Simulation summary

SnPbFe₃ (space group No. 166), +3.6% shear strain between [0001] and [1-100] by GGA-PBE → D(E) averaged from about 0.2 eV below to about 0.2 eV above EF 0.575 states/eV per atom, spin polarisation in the vicinity of the Fermi level -3.32 %, largest atomic spin magnetic moment 2.247 μ_B, total energy per atom referenced to zero strain 3.171 meV per atom, τ_shear 1.612 GPa
BiPdCoAs (space group No. 25) by WC → D(E) averaged from about 0.2 eV below to about 0.2 eV above EF 0.757 states/eV per atom
BiAlNi₆ (space group No. 25) by GGA-PBEsol (remark: doubtful) → D(E) averaged from about 0.2 eV below to about 0.2 eV above EF 0.777 states/eV per atom
Ni₂YbSiGe (space group No. 107), +4.5% shear strain between [100] and [001] by r²SCAN → D(E) averaged from about 0.2 eV below to about 0.2 eV above EF 0.580 states/eV per atom
L10 PdZn (space group P4/mmm) by PW91 → D(E) averaged from about 0.2 eV below to about 0.2 eV above EF 0.215 states/eV per atom, mean Fermi velocity ⟨vF⟩ 11.24 10⁵ m/s
1T-TaS₂ (space group No. 164), -1% uniaxial strain along [1-100] by PBE+D3(BJ) → D(E) averaged from about 0.2 eV below to about 0.2 eV above EF 0.456 states/eV per atom, mean Fermi velocity ⟨vF⟩ 5.688 10⁵ m/s, total energy per atom referenced to zero strain 0.965 meV per atom, stress along the uniaxial loading direction (positive for tension) -1.779 GPa
CoNiSi2As2 (space group R3m) by GGA-PBE → D(E) averaged from about 0.2 eV below to about 0.2 eV above EF 0.456 states/eV per atom
hexagonal NbB₂ by r²SCAN → D(E) averaged from about 0.2 eV below to about 0.2 eV above EF 0.334 states/eV per atom, mean Fermi velocity ⟨vF⟩ 8.441 10⁵ m/s
L10 CuAu by GGA-PBE → D(E) averaged from about 0.2 eV below to about 0.2 eV above EF 0.313 states/eV per atom, mean Fermi velocity ⟨vF⟩ 10.98 10⁵ m/s, isotropically averaged Drude plasma energy 8.293 eV, ab-plane unscreened plasma frequency 8.359 eV, ħω_p,c 8.160 eV, bulk resistivity × MFP, directional mean 8.177 10⁻¹⁶ Ω m²
Ge₂SeCTe₅ (space group No. 156) by rVV10 (remark: doubtful) → D(E) averaged from about 0.2 eV below to about 0.2 eV above EF 0.198 states/eV per atom
Co₂LaAs₂ (space group No. 139) by GGA-PBE → D(E) averaged from about 0.2 eV below to about 0.2 eV above EF 0.541 states/eV per atom, spin polarisation in the vicinity of the Fermi level 3.20 %, largest atomic spin magnetic moment 0.792 μ_B
WSi₂ (space group No. 225) by PBEsol+SOC → D(E) averaged from about 0.2 eV below to about 0.2 eV above EF 0.684 states/eV per atom, mean Fermi velocity ⟨vF⟩ 4.868 10⁵ m/s